DFT (PBEsol) gives Be₁₃Eu (#226) a minority-spin electron-phonon coupling constant λ of 0.23 and a transport e-ph coupling strength of minority-spin electrons of 0.23.

DFT (r2SCAN) gives HfZr3O8 (P1) (at 600 K) a frequency at which the normalised accumulated lattice thermal conductivity reaches 50% of 74 cm^-1 and a frequency at which the normalised accumulated lattice thermal conductivity reaches 90% of 368 cm^-1.

DFT (r2SCAN) gives ZnMgS₂ (#26) a powder d_eff of 1.94 pm/V, a d_max for E(2ω) ∥ E(ω) of 3.56 pm/V and a Miller's ratio of 0.045 pm/V.

r²SCAN+rVV10 gives ScP₂S₆ (#146) (temp. 300 K) a frequency at which the normalised accumulated lattice thermal conductivity reaches 50% of 41 cm^-1 and a frequency at which the normalised accumulated lattice thermal conductivity reaches 90% of 84 cm^-1.

DFT (r2SCAN) predicts that double perovskite ScCa₂SbO₆ (temp. 600 K) has a 100 × F_cubic/F_harmonic at classical thermal displacements of 21, a 100 × τ_4ph⁻¹/τ_total⁻¹ for heat-carrying modes of 15 and a coherences' conductivity κC as a percentage of total lattice thermal conductivity of 22.

r²SCAN + spin-orbit coupling gives n-type conduction in HfBaF₆ (#67) a Seebeck coefficient at 600 K and a carrier concentration of 1e+18 cm⁻³ of -770 uV/K, a Seebeck coefficient at 600 K and a carrier concentration of 1e+19 cm⁻³ of -572 uV/K, a Seebeck coefficient at 600 K and a carrier concentration of 1e+20 cm⁻³ of -375 uV/K and a Seebeck coefficient at 600 K and a carrier concentration of 1e+21 cm⁻³ of -188 uV/K.

DFT (r2SCAN) predicts that HgTl₂SiSe₄ (#121) has a powder d_eff of 11.3 pm/V, a d_max for E(2ω) ∥ E(ω) of 15.5 pm/V and a Miller's ratio of 0.025 pm/V.

r²SCAN+rVV10 predicts that alpha-MoHg₂O₄ has a one-dimensional rms displacement of Hg atoms at 0 K of 0.039 Å, a one-dimensional rms displacement of Mo atoms at 0 K of 0.035 Å and a one-dimensional rms displacement of O atoms at 0 K of 0.062 Å.